Relaxed structures from a DFT study of these cases:
- solid Pt(C12H27O4Si)(cod)(Me) (C12H27O4Si has SMILES CC(C)(C)O[Si]([O-])(OC(C)(C)C)OC(C)(C)C); molecular crystal
- gaseous Pt(C12H27O4Si)(cod)(Me) (C12H27O4Si has SMILES CC(C)(C)O[Si]([O-])(OC(C)(C)C)OC(C)(C)C)

They can include metastable forms, forms that only their symmetry keeps from distorting, and reference structures, such as a clean host or a free molecule. Many lattices were held, and may come from another functional.

The crystal (PtSiC21H42O4), relaxed in rev-vdW-DF2 with the lattice free:
{"group": "P2_1/c", "cell": {"a": 9.422, "b": 8.529, "c": 30.766, "beta": 102.16}, "sites": [["C", "4e", 0.0054, 0.5774, 0.1907], ["C", "4e", 0.0753, 0.6593, 0.4347], ["C", "4e", 0.0892, 0.5695, 0.8176], ["C", "4e", 0.0899, 0.2239, 0.3116], ["C", "4e", 0.1121, 0.5667, 0.2356], ["C", "4e", 0.1294, 0.1559, 0.4457], ["C", "4e", 0.1358, 0.624, 0.3986], ["C", "4e", 0.1584, 0.7245, 0.4784], ["C", "4e", 0.2101, 0.5948, 0.5131], ["C", "4e", 0.2503, 0.0732, 0.1986], ["C", "4e", 0.2552, 0.1224, 0.589], ["C", "4e", 0.2563, 0.0549, 0.9939], ["C", "4e", 0.2944, 0.6358, 0.397], ["C", "4e", 0.3378, 0.0659, 0.9601], ["C", "4e", 0.3547, 0.5174, 0.1044], ["C", "4e", 0.3555, 0.5535, 0.6894], ["C", "4e", 0.3982, 0.575, 0.4393], ["C", "4e", 0.4152, 0.5103, 0.6485], ["C", "4e", 0.4424, 0.0091, 0.6517], ["C", "4e", 0.4565, 0.547, 0.0725], ["C", "4e", 0.4792, 0.5763, 0.7299], ["H", "4e", 0.0205, 0.6744, 0.8167], ["H", "4e", 0.0231, 0.1691, 0.8064], ["H", "4e", 0.0292, 0.1165, 0.4556], ["H", "4e", 0.0433, 0.1636, 0.0712], ["H", "4e", 0.0529, 0.5607, 0.2629], ["H", "4e", 0.0614, 0.6062, 0.3665], ["H", "4e", 0.0876, 0.6943, 0.9919], ["H", "4e", 0.1201, 0.5662, 0.5297], ["H", "4e", 0.1363, 0.0929, 0.4149], ["H", "4e", 0.1543, 0.2188, 0.2856], ["H", "4e", 0.1548, 0.5823, 0.792], ["H", "4e", 0.1603, 0.0861, 0.1696], ["H", "4e", 0.1628, 0.5627, 0.8505], ["H", "4e", 0.1648, 0.2329, 0.3443], ["H", "4e", 0.1791, 0.0396, 0.7368], ["H", "4e", 0.1803, 0.1392, 0.6117], ["H", "4e", 0.1843, 0.6694, 0.2406], ["H", "4e", 0.1906, 0.1002, 0.5553], ["H", "4e", 0.2056, 0.0399, 0.2277], ["H", "4e", 0.2243, 0.1257, 0.4721], ["H", "4e", 0.2503, 0.7043, 0.9726], ["H", "4e", 0.2594, 0.1573, 0.0156], ["H", "4e", 0.2974, 0.6399, 0.5401], ["H", "4e", 0.3061, 0.1869, 0.2056], ["H", "4e", 0.3103, 0.5664, 0.3682], ["H", "4e", 0.319, 0.2305, 0.5885], ["H", "4e", 0.3224, 0.7418, 0.8902], ["H", "4e", 0.3258, 0.0022, 0.1192], ["H", "4e", 0.3697, 0.029, 0.6748], ["H", "4e", 0.3932, 0.5731, 0.0389], ["H", "4e", 0.396, 0.1764, 0.9584], ["H", "4e", 0.4253, 0.6689, 0.4642], ["H", "4e", 0.4351, 0.6151, 0.7585], ["H", "4e", 0.4449, 0.1667, 0.777], ["H", "4e", 0.4603, 0.5337, 0.2611], ["H", "4e", 0.4713, 0.147, 0.4158], ["H", "4e", 0.4745, 0.1017, 0.1542], ["H", "4e", 0.4751, 0.5566, 0.9295], ["H", "4e", 0.4867, 0.6125, 0.8474], ["H", "4e", 0.4887, 0.0933, 0.3366], ["H", "4e", 0.4901, 0.6019, 0.6416], ["H", "4e", 0.4986, 0.0408, 0.0695], ["O", "4e", 0.0719, 0.6326, 0.6125], ["O", "4e", 0.0869, 0.5789, 0.1554], ["O", "4e", 0.2649, 0.6559, 0.1021], ["O", "4e", 0.2802, 0.7021, 0.6829], ["Pt", "4e", 0.1149, 0.107, 0.9323], ["Si", "4e", 0.1719, 0.7274, 0.1376]]}

A free molecule (21 C, 42 H, 4 O, 1 Pt and 1 Si atoms), relaxed in rev-vdW-DF2:
69
pbc="F F F"
H 1.942 1.275 3.972
H 0.253 0.695 3.92
H 1.427 0.128 2.701
H 2.788 2.881 2.125
H 1.645 3.407 0.856
H 2.224 1.714 0.886
H 1.084 3.718 3.901
H -0.023 4.197 2.58
H -0.588 3.085 3.855
H -1.736 -1.27 4.325
H -2.105 -2.679 3.294
H -3.425 -1.838 4.161
H -4.65 -1.48 1.901
H -3.753 -0.722 0.548
H -3.317 -2.363 1.1
H -4.082 0.541 3.401
H -3.234 1.294 2.021
H -2.38 1.06 3.569
H -2.575 3.907 -1.399
H -1.789 3.418 0.137
H -3.463 2.906 -0.216
H -0.639 2.827 -2.74
H 0.148 2.411 -1.191
H -0.183 1.131 -2.393
H -3.068 2.071 -3.179
H -3.904 1.105 -1.928
H -2.549 0.391 -2.845
H 3.246 -3.99 -0.423
H 3.85 -4.34 -2.045
H 2.133 -1.697 -4.931
H 3.475 -2.321 -3.983
H 4.672 -2.096 -2.344
H 4.98 -2.417 -0.643
H 2.017 0.348 -3.796
H 3.756 0.054 -3.801
H -0.864 -2.767 0.015
H -1.496 -1.659 -1.23
H -0.873 -3.276 -1.715
H 1.236 -4.184 -1.703
H 0.586 -2.756 -3.517
H 3.411 -0.742 0.056
H 2.432 0.775 -1.503
O -0.38 1.839 1.549
O -1.359 -0.709 1.784
O -1.887 0.773 -0.33
O 0.665 -0.171 0.159
C 1.113 0.995 3.303
C 1.927 2.569 1.512
C 0.278 3.367 3.237
C -2.473 -1.696 3.626
C -3.66 -1.37 1.431
C -3.114 0.616 2.88
C -2.474 3.096 -0.661
C -0.569 2.063 -1.95
C -2.927 1.319 -2.387
C 3.33 -3.572 -1.44
C 2.533 -1.756 -3.907
C 4.174 -2.278 -1.38
C 2.797 -0.321 -3.397
C 0.742 2.175 2.4
C -2.658 -0.772 2.423
C -1.948 1.822 -1.327
C -0.736 -2.428 -1.025
C 1.923 -3.368 -1.957
C 1.546 -2.529 -3.038
C 3.358 -1.063 -0.989
C 2.776 -0.188 -1.892
Si -0.713 0.416 0.774
Pt 1.125 -1.569 -1.193

A free molecule (21 C, 42 H, 4 O, 1 Pt and 1 Si atoms), relaxed in rev-vdW-DF2:
69
pbc="F F F"
H -2.197 0.904 4.325
H -1.025 -0.387 3.936
H -1.015 1.139 3.005
H -4.226 0.453 1.157
H -2.869 1.607 1.331
H -4.086 1.445 2.636
H -4.229 -1.698 2.472
H -2.927 -2.035 3.644
H -4.144 -0.774 4.001
H 1.57 -1.638 3.921
H 2.968 -1.277 2.872
H 2.664 -2.956 3.406
H 2.632 -3.702 0.917
H 1.537 -2.855 -0.219
H 2.961 -2.008 0.454
H -0.45 -3.392 1.28
H -0.437 -2.872 2.986
H 0.623 -4.209 2.451
H -3.035 -0.491 -2.803
H -1.613 0.466 -2.285
H -2.851 -0.009 -1.093
H -0.175 -2.968 -2.758
H -1.458 -2.285 -3.8
H -0.083 -1.264 -3.29
H -1.922 -3.671 -1.071
H -3.248 -2.953 -2.03
H -2.992 -2.448 -0.329
H 0.916 1.447 -4.026
H 2.35 2.415 -4.379
H 3.803 4.352 -0.857
H 3.924 3.161 -2.144
H 3.678 1.242 -2.747
H 2.646 -0.02 -3.409
H 3.414 2.777 0.838
H 4.558 1.912 -0.19
H -1.897 2.985 -1.234
H -1.273 3.658 0.297
H -0.85 4.449 -1.267
H 0.369 3.583 -3.093
H 1.514 4.649 -1.277
H 1.517 -0.333 -1.334
H 2.26 0.698 0.678
O -1.968 -0.92 1.461
O 0.777 -0.937 1.516
O -0.533 -1.44 -0.696
O -0.531 1.084 0.428
C -1.662 0.401 3.505
C -3.514 0.898 1.87
C -3.546 -1.239 3.202
C 2.183 -2.017 3.09
C 2.164 -2.734 0.677
C 0.192 -3.238 2.16
C -2.306 -0.338 -1.99
C -0.769 -2.065 -2.971
C -2.488 -2.745 -1.26
C 1.772 1.956 -3.553
C 3.361 3.416 -1.233
C 2.632 0.907 -2.813
C 3.53 2.32 -0.158
C -2.662 -0.199 2.513
C 1.313 -2.242 1.852
C -1.54 -1.636 -1.721
C -1.037 3.487 -0.764
C 1.211 3.035 -2.654
C 1.901 3.673 -1.589
C 2.103 0.587 -1.43
C 2.524 1.198 -0.261
Si -0.577 -0.512 0.673
Pt 0.566 2.203 -0.827
